According to r2SCAN, MgPd14Ga [P4/mmm] has an ε1 at 633 nm of -13 and an imaginary part of the dielectric function at 633 nm of 19.

At the r2SCAN level, Ni₃Ge [P6₃/mmc] shows an ε1 at 633 nm of -6.0 and an imaginary part of the dielectric function at 633 nm of 19.

According to r2SCAN, RuCuZnGa [F-43m] has an ε1 at 633 nm of -5.1 and an imaginary part of the dielectric function at 633 nm of 13.

At the r2SCAN level, Ni₈Sb [I4/mmm] shows an ε1 at 633 nm of -11 and an imaginary part of the dielectric function at 633 nm of 19.

According to r2SCAN, CaAlGe₂ [P3̄m1] has an ε1 at 633 nm of 21 and an imaginary part of the dielectric function at 633 nm of 11.

According to r2SCAN, Sc₂ZrCo [P4/mmm] has an ε1 at 633 nm of 4.2 and an imaginary part of the dielectric function at 633 nm of 21.

According to r2SCAN, Li₂La₂Si₃ [Cmcm] has an ε1 at 633 nm of 9.2 and an imaginary part of the dielectric function at 633 nm of 18.

According to r2SCAN+rVV10, TlLa₅Te₄ [I4/m] has an ε1 at 633 nm of 0.73 and an imaginary part of the dielectric function at 633 nm of 8.3.

According to r2SCAN, LaAg₂Sn₂ [C2/m] has an ε1 at 633 nm of 0.51 and an imaginary part of the dielectric function at 633 nm of 22.

At the r2SCAN level, AgAu₁₂Zn₃ [P4/mmm] shows an ε1 at 633 nm of -13 and an imaginary part of the dielectric function at 633 nm of 4.5.

According to r2SCAN, Y₂Ni₅Cu₅ [Pmmm] has an ε1 at 633 nm of -10 and an imaginary part of the dielectric function at 633 nm of 19.

According to r2SCAN, HfAu₂Zn [P6₃/mmc] has an ε1 at 633 nm of 8.6 and an imaginary part of the dielectric function at 633 nm of 13.

At the r2SCAN level, CaSc₃Pt₄ [P4/mmm] shows an ε1 at 633 nm of -7.7 and an imaginary part of the dielectric function at 633 nm of 9.2.

At the r2SCAN+rVV10 level, BiSn₃Te₄ [R3̄m] shows an ε1 at 633 nm of -28 and an imaginary part of the dielectric function at 633 nm of 32.

According to r2SCAN, Ba₂ZnAl₄Si₃ [P4̄m2] has an ε1 at 633 nm of -0.65 and an imaginary part of the dielectric function at 633 nm of 22.

According to r2SCAN+rVV10, SnTe2 [Pbca] has an ε1 at 633 nm of 11 and an imaginary part of the dielectric function at 633 nm of 13.